Simulation summary

Formula; System; Functional; Remark; Result
low-density non-crystalline InGaZnO4 (mass density 5.53 g/cm³); "O atom (bonded to 1 In and 2 Ga; 2.97 Å from the defect) at an O vacancy holding one H (charge -1; as H on metal; the missing O was bonded to 1 Ga and 2 Zn; nearest metals Ga at 1.8 Å, Zn at 2.1 Å, Zn at 2.6 Å, In at 2.9 Å and Ga at 3.1 Å)"; DFT-r2SCAN; "such values missed their lab check; a learned potential made the glass; the structure isn't a minimum in HSE06; it may ionize in a larger cell; metals trap two of the electrons, and in HSE06 such forms are almost never as stable as charge +1; includes a lasting rearrangement of the glass"; "C_Q(¹⁷O) 5.96 MHz; asymmetry parameter of the nuclear quadrupole interaction 0.16"
amorphous In2O3 (a-In2O3); "O atom (bonded to 4 In; 3.69 Å from the defect) at an O vacancy (charge 0; the missing O was bonded to 3 In; nearest metals In at 1.5 Å, In at 1.8 Å, In at 3.0 Å, In at 3.6 Å and In at 3.7 Å)"; LAK on r2SCAN geometries; "such values missed their lab check; a learned potential made the glass; the sign means little, as η is near 1"; C_Q(¹⁷O) 2.94 MHz
amorphous multicomponent oxide with In, Ga and Zn cations in a mole ratio of 2:1:1; O atom (bonded to 1 In, 1 Ga and 2 Zn at 1.87 to 2.13 Å), defect-free, melt-quenched sample 6; DFT-r2SCAN; "such values missed their lab check; a learned potential made the glass"; "C_Q(¹⁷O) 2.57 MHz; asymmetry parameter of the nuclear quadrupole interaction 0.83"
amorphous Ga-Zn-O with Ga:Zn = 1:5; "O atom (bonded to 3 Zn; 3.82 Å from the defect) at interstitial H (charge -1; as a hydroxyl; nearest metals Zn at 2.4 Å, Zn at 2.4 Å, Zn at 2.6 Å, Zn at 2.6 Å and Zn at 2.7 Å)"; HSE06 on r2SCAN geometries; "such values missed their lab check; a learned potential made the glass; metals trap two of the electrons, and in HSE06 such forms are almost never as stable as charge +1; includes a lasting rearrangement of the glass"; C_Q(¹⁷O) 4.22 MHz
amorphous In-Zn oxide (In:Zn = 1:3); "O atom (bonded to 1 In and 3 Zn; 2.77 Å from the defect) at an O vacancy holding one H (charge -1; as H on metal; the missing O was bonded to 2 In and 2 Zn; nearest metals Zn at 1.8 Å, In at 2.0 Å, In at 2.3 Å, Zn at 2.4 Å and Zn at 3.3 Å)"; DFT-r2SCAN; "such values missed their lab check; a learned potential made the glass; it may ionize in a larger cell; metals trap two of the electrons, and in HSE06 such forms are almost never as stable as charge +1"; "C_Q(¹⁷O) 3.80 MHz; asymmetry parameter of the nuclear quadrupole interaction 0.43"
amorphous Ga-Zn oxide (Ga:Zn = 1:1); "O atom (bonded to 3 Ga; 2.76 Å from the defect) at an O vacancy holding one H (charge +1; as H on metal; the missing O was bonded to 2 Ga and 1 Zn; nearest metals Zn at 1.9 Å, Ga at 2.1 Å, Ga at 2.2 Å, Ga at 3.2 Å and Zn at 3.2 Å)"; LAK on r2SCAN geometries; "such values missed their lab check; a learned potential made the glass"; C_Q(¹⁷O) 5.89 MHz
amorphous In-Ga-Zn oxide (In:Ga:Zn = 2:1:3); O atom (bonded to 1 In, 1 Ga and 1 Zn at 1.85 to 2.21 Å), defect-free, quenched sample 1; HSE06 on r2SCAN geometries; "such values missed their lab check; a learned potential made the glass"; C_Q(¹⁷O) 4.62 MHz
amorphous multicomponent oxide with In, Ga and Zn cations in a mole ratio of 1:1:2; "O atom (bonded to 2 In and 2 Zn; 3.63 Å from the defect) at interstitial H (charge -1; as H on metal; nearest metals Zn at 1.7 Å, Zn at 1.7 Å, Ga at 2.5 Å, Zn at 3.0 Å and Ga at 3.2 Å)"; LAK on r2SCAN geometries; "such values missed their lab check; a learned potential made the glass; usually not the lowest form at this charge; the sign means little, as η is near 1"; C_Q(¹⁷O) -2.98 MHz
amorphous multicomponent oxide with In, Ga and Zn cations in a mole ratio of 1:3:2; "O atom (bonded to 1 In, 1 Ga and 1 Zn; 3.52 Å from the defect) at interstitial H (charge -1; as a hydroxyl; nearest metals Ga at 2.4 Å, Ga at 2.5 Å, Zn at 2.6 Å, Zn at 2.7 Å and In at 2.8 Å)"; HSE06 on r2SCAN geometries; "such values missed their lab check; a learned potential made the glass; metals trap two of the electrons, and in HSE06 such forms are almost never as stable as charge +1"; C_Q(¹⁷O) 4.53 MHz
amorphous In-Zn-O with In:Zn = 2:1; "O atom (bonded to 4 In; 3.26 Å from the defect) at an O vacancy holding two H (charge +2; as one H on metal and a hydroxyl; the missing O was bonded to 4 In; nearest metals In at 2.1 Å, In at 2.2 Å, In at 2.7 Å, In at 3.1 Å and In at 3.5 Å)"; DFT-r2SCAN; "such values missed their lab check; a learned potential made the glass"; "C_Q(¹⁷O) 1.48 MHz; asymmetry parameter of the nuclear quadrupole interaction 0.22"
amorphous In-Ga-O with In:Ga = 3:1; O atom (bonded to 3 In and 1 Ga at 1.85 to 2.62 Å), defect-free, melt-quenched sample 3; HSE06 on r2SCAN geometries; "such values missed their lab check; a learned potential made the glass"; C_Q(¹⁷O) 5.09 MHz
amorphous In-Zn-O with In:Zn = 1:1; "O atom (of a hydroxyl; neighbours Zn at 2.13 Å (which has 4 O), In at 2.19 Å (6 O), In at 2.20 Å (6 O); H at 1.010 Å; 1.01 Å from the defect) at interstitial H (charge +1; as a hydroxyl; nearest metals Zn at 2.4 Å, Zn at 2.6 Å, In at 2.6 Å, In at 2.8 Å and In at 3.0 Å)"; HSE06 on r2SCAN geometries; "such values missed their lab check; a learned potential made the glass; the sign means little, as η is near 1"; "C_Q(¹⁷O) 4.11 MHz; asymmetry parameter of the nuclear quadrupole interaction 0.76"
amorphous multicomponent oxide with In, Ga and Zn cations in a mole ratio of 3:1:1; O atom (bonded to 2 In and 1 Zn at 1.95 to 2.12 Å), defect-free, melt-quenched sample 4; LAK on r2SCAN geometries; "such values missed their lab check; a learned potential made the glass"; C_Q(¹⁷O) 4.70 MHz
amorphous multicomponent oxide with In, Ga and Zn cations in a mole ratio of 2:1:2; "O atom (bonded to 1 In, 1 Ga and 2 Zn; 3.85 Å from the defect) at interstitial H (charge -1; as a hydroxyl; nearest metals Zn at 2.6 Å, In at 2.7 Å, In at 2.7 Å, In at 2.8 Å and Zn at 3.0 Å)"; HSE06 on r2SCAN geometries; "such values missed their lab check; a learned potential made the glass; metals trap two of the electrons, and in HSE06 such forms are almost never as stable as charge +1; includes a lasting rearrangement of the glass"; C_Q(¹⁷O) -2.51 MHz
amorphous multicomponent oxide with In, Ga and Zn cations in a mole ratio of 5:1:6; O atom (bonded to 3 In and 1 Zn at 2.05 to 2.18 Å), defect-free, melt-quenched sample 1; HSE06 on r2SCAN geometries; "such values missed their lab check; a learned potential made the glass"; C_Q(¹⁷O) -1.87 MHz
amorphous multicomponent oxide with In, Ga and Zn cations in a mole ratio of 5:1:3; "O atom (bonded to 2 In and 2 Zn; 3.47 Å from the defect) at an O vacancy holding one H (charge -1; as H on metal; the missing O was bonded to 2 In, 1 Ga and 1 Zn; nearest metals Ga at 2.0 Å, In at 2.2 Å, In at 2.2 Å, Zn at 2.3 Å and In at 3.4 Å)"; DFT-r2SCAN; "such values missed their lab check; a learned potential made the glass; it may ionize in a larger cell; metals trap two of the electrons, and in HSE06 such forms are almost never as stable as charge +1"; "C_Q(¹⁷O) 2.59 MHz; asymmetry parameter of the nuclear quadrupole interaction 0.60"
amorphous multicomponent oxide with In, Ga and Zn cations in a mole ratio of 10:1:1; "O atom (bonded to 3 In and 1 Zn; 3.12 Å from the defect) at an O vacancy (charge 0; the missing O was bonded to 3 In; nearest metals In at 2.0 Å, In at 2.1 Å, In at 2.3 Å, In at 2.9 Å and Zn at 3.2 Å)"; DFT-r2SCAN; "such values missed their lab check; a learned potential made the glass; it may ionize in a larger cell"; "C_Q(¹⁷O) -1.92 MHz; asymmetry parameter of the nuclear quadrupole interaction 0.54"
amorphous In-Ga-Zn oxide (In:Ga:Zn = 1:1:4); O atom (bonded to 1 In and 3 Zn at 1.96 to 2.27 Å), defect-free, quenched sample 3; r2SCAN with semicore states; "such values missed their lab check; a learned potential made the glass; the sign means little, as η is near 1"; C_Q(¹⁷O) -2.69 MHz
amorphous multicomponent oxide with In, Ga and Zn cations in a mole ratio of 4:2:3; "O atom (bonded to 3 In; 3.18 Å from the defect) at an O vacancy holding one H (charge -1; as H on metal; the missing O was bonded to 3 In; nearest metals In at 1.4 Å, In at 2.1 Å, In at 2.3 Å, Zn at 2.9 Å and Zn at 3.3 Å)"; LAK on r2SCAN geometries; "such values missed their lab check; a learned potential made the glass; it may ionize in a larger cell; metals trap two of the electrons, and in HSE06 such forms are almost never as stable as charge +1; the sign means little, as η is near 1"; C_Q(¹⁷O) -3.44 MHz
amorphous multicomponent oxide with In, Ga and Zn cations in a mole ratio of 2:2:1; "O atom (bonded to 1 In, 2 Ga and 1 Zn; 2.66 Å from the defect) at interstitial H (charge +1; as a hydroxyl; nearest metals Ga at 2.4 Å, In at 2.5 Å, Ga at 2.7 Å, Ga at 2.8 Å and In at 3.2 Å)"; LAK on r2SCAN geometries; "such values missed their lab check; a learned potential made the glass; the sign means little, as η is near 1"; C_Q(¹⁷O) -3.65 MHz
amorphous Ga2O3 (a-Ga2O3); "O atom (bonded to 4 Ga; to 3 Ga without the defect; 2.63 Å from the defect) at an O vacancy holding one H (charge -1; as H on metal; the missing O was bonded to 3 Ga; nearest metals Ga at 1.6 Å, Ga at 1.6 Å, Ga at 2.1 Å, Ga at 3.3 Å and Ga at 3.4 Å)"; DFT-r2SCAN; "such values missed their lab check; a learned potential made the glass; metals trap two of the electrons, and in HSE06 such forms are almost never as stable as charge +1"; "C_Q(¹⁷O) -3.16 MHz; asymmetry parameter of the nuclear quadrupole interaction 0.63"
amorphous In-Ga oxide (In:Ga = 1:2); "O atom (bonded to 1 In and 2 Ga; 3.77 Å from the defect) at interstitial H (charge +1; as a hydroxyl; nearest metals Ga at 2.4 Å, Ga at 2.5 Å, In at 2.6 Å, In at 2.9 Å and In at 3.1 Å)"; DFT-r2SCAN; "such values missed their lab check; a learned potential made the glass"; "C_Q(¹⁷O) 6.52 MHz; asymmetry parameter of the nuclear quadrupole interaction 0.24"
amorphous multicomponent oxide with In, Ga and Zn cations in a mole ratio of 3:1:2; O atom (bonded to 2 In and 1 Zn at 1.96 to 2.22 Å), defect-free, melt-quenched sample 6; r2SCAN with semicore states; "such values missed their lab check; a learned potential made the glass; the sign means little, as η is near 1"; C_Q(¹⁷O) 4.48 MHz